Computed values

formula, space group, case, functional, remark, result
BaMnS2O8, "R-3, No. 148", "neutral Mn antisite on the S site, 36-atom cell, from the pure elements", r2SCAN, doubtful, ΔE_f 1.0 eV
Sc5ZrRu6, "C2/m, No. 12", "Ti substituting for Sc (site 3 of 3), 1 in 10", PBEsol, -, density of states N(E) averaged over approximately E_F ± 0.4 eV 0.762 states/eV per atom
SrB2S4, "P2/m, No. 10", "Te substituting for S (site 2 of 2), 1 in 16", HSE06, -, lattice parameter along the a axis 5.235 Å; b-axis length 10.42 Å; lattice constant c 10.38 Å; average bond length at the dopant site (2 nearest neighbors) 2.259 Å; atomic volume change ΔΩ/Ω_0 3.005 %
CoOsF6, "R-3, No. 148", "(11-20) face, 13.0 Å film", vdW-DF2, doubtful: it includes the strain energy of another functional's geometry, surface energy γ 0.6 J m⁻²
Ta3Mn, "Pm-3n, No. 223", "neutral Ta antisite on the Mn site, 32-atom cell, Mn-rich", r2SCAN, -, ΔE_f 0.1 eV
Cs2CrF6, "Fm-3m, No. 225", "(110) face, 12.6 Å film", N12-SX, -, largest atomic spin magnetic moment 1.806 Bohr magnetons
TlHF2, "I4/mcm, No. 140", -, PET-MAD-S 1.6 (machine-learned potential), -, E_form -1.8 eV/atom
Cs2MnFeC6N6, "I4/mmm, No. 139", "P substituting for C, 1 in 12", rMS-RPBEl, doubtful: it includes the strain energy of another functional's geometry, ΔE_sub 1.2 eV